{"formula": "C14H14B2N2O12Pt", "sg": "P-1", "xc": "r2SCAN+rVV10", "electron effective mass [m_e]": 7.80}
{"formula": "Sn7In4Ba3", "sg": "C2/m", "xc": "r²SCAN", "calculated band gap [eV]": 0.0}